Computed values

Calculations on Zr7TiNi7As8H (space group Pm) with r²SCAN yield a modulus of elasticity in shear of 74 GPa and a modulus of elasticity of 193 GPa. With r²SCAN+rVV10, we obtain for K2BaO2 (space group P-3m1) a modulus of elasticity in shear of 21 GPa and a modulus of elasticity of 53 GPa.